DFT results

HSEsol gives rubidium potassium hydride (Rb3KH4) (Cmmm) a mean atomic volume of 25.0 A^3/atom.